[HSE] Nb2Fe (space group I4/mcm), (1 0 0) face, 6.0 Å thin film: DOS near E_F (about ±0.2 eV) = 0.449 states/eV per atom, spin polarization P close to the Fermi level = -12.69 %, maximum atom-resolved spin moment = 3.065 Bohr magnetons
[HSE] LaZn2GaAl, (100)-oriented slab, ~10 Å slab cut parallel to {100} of the tetragonal parent structure, with In occupying the outermost Al sites (remark: doubtful): DOS near E_F (about ±0.2 eV) = 0.463 states/eV per atom
[HISS] ScPd7Ga2 (space group I4/mmm), (100) surface, 6.0 Å film: DOS near E_F (about ±0.2 eV) = 0.288 states/eV per atom
[r²SCAN] Co2Pd2Ni5, (100)-oriented slab, roughly 10 angstroms thick, using the ordered phase's crystallographic axes, outermost cobalt atoms replaced by platinum: DOS near E_F (about ±0.2 eV) = 1.079 states/eV per atom, spin polarization P close to the Fermi level = -75.03 %, maximum atom-resolved spin moment = 2.018 Bohr magnetons
[GGA-PBEsol] PtPdCu2 (space group Fm-3m), (110) surface, 10.5 Å film: DOS near E_F (about ±0.2 eV) = 1.310 states/eV per atom
[r²SCAN-L] WCr4 (space group I4/m): DOS near E_F (about ±0.2 eV) = 0.685 states/eV per atom
[HISS] YAu2In, (110)-oriented slab, ≈7 Å thick, Au → Hg substitution at the outermost Au sites (remark: doubtful): DOS near E_F (about ±0.2 eV) = 0.588 states/eV per atom
[GGA-PBEsol] BaAu (space group Pnma): DOS near E_F (about ±0.2 eV) = 0.628 states/eV per atom
[r²SCAN+SOC] Sr2Pt2Sn (space group C2/c), (1 0 0) face, 9.8 Å thin film (remark: doubtful): DOS near E_F (about ±0.2 eV) = 0.352 states/eV per atom
[r²SCAN] CaBi (space group P4/mmm): DOS near E_F (about ±0.2 eV) = 0.341 states/eV per atom, average Fermi velocity = 11.53 10⁵ m/s
[rVV10] AsP (space group P3m1): DOS near E_F (about ±0.2 eV) = 0.155 states/eV per atom, average Fermi velocity = 5.354 10⁵ m/s
[HSE] B2 LuCd, (1 1 0) face, 15.3 Å thin film: DOS near E_F (about ±0.2 eV) = 0.741 states/eV per atom